First-principles data

Within GGA-PBEsol, tetragonal BaMnSb2 in I4/mmm ((001) biaxial strain, ε = +3%) is found to have a strain normal to the (001) plane of -2.849 %.
Within GGA-PBEsol, tetragonal Pb2ZrTiO6 in I4mm ((001) biaxial strain, ε = -1.6%) is found to have a strain normal to the (001) plane of 2.865 %.
Within GGA-PBEsol, tetragonal NaCuS in P4/nmm ((001) biaxial strain, ε = +1%) is found to have a strain normal to the (001) plane of -0.860 %.
Within r²SCAN, TiMoN in I-4m2 (+1.6% biaxial strain in the (001) plane) is found to have a strain normal to the (001) plane of -1.573 %.
tetragonal Hf3TiN4 in I4/mmm ((001) biaxial strain, ε = +1.2%) was studied in GGA-PBE, where its strain normal to the (001) plane equals -0.474 %.
Within GGA-PBE, tetragonal Pb2TiSnO6 in I4mm ((001) biaxial strain, ε = +0.5%) is found to have a strain normal to the (001) plane of -0.978 %.
layered perovskite Sr2RuO4 ((001) biaxial strain, ε = -0.75%) was studied in GGA-PBEsol, where its strain normal to the (001) plane equals 0.425 %.
Within GGA-PBE, tetragonal TaWMo2Si8 in I-4m2 ((001) biaxial strain, ε = +3%) is found to have a strain normal to the (001) plane of -1.048 %.
Mn3Al in I4/mmm (-2% biaxial strain in the (001) plane) was studied in GGA-PBEsol, where its strain normal to the (001) plane equals 3.121 %.
Within GGA-PBE, tetragonal Ba2InNbO6 in P4/mmm ((001) biaxial strain, ε = +1%) is found to have a strain normal to the (001) plane of -0.722 %.
tetragonal HfZr2GeO8 in I-4 ((001) biaxial strain, ε = +1%) was studied in GGA-PBEsol, where its strain normal to the (001) plane equals -0.657 %.
Within r²SCAN, tetragonal Nb4CN2 in I4/mmm ((001) biaxial strain, ε = -0.75%) is found to have a strain normal to the (001) plane of 0.387 %.
Within GGA-PBE, SrCaRu2O6 in I-42m (+1.2% biaxial strain in the (001) plane) is found to have a strain normal to the (001) plane of -0.871 %.
tetragonal Li3CuO3 in P42/mnm ((001) biaxial strain, ε = +3%) was studied in GGA-PBE, where its strain normal to the (001) plane equals -2.499 %.
DyCeFe2Si2 in P4mm (+1% biaxial strain in the (001) plane) was studied in GGA-PBEsol, where its strain normal to the (001) plane equals -0.700 %.
Within GGA-PBEsol, tetragonal La3FeAl2O9 in P4/mmm ((001) biaxial strain, ε = -1%) is found to have a strain normal to the (001) plane of 0.731 %.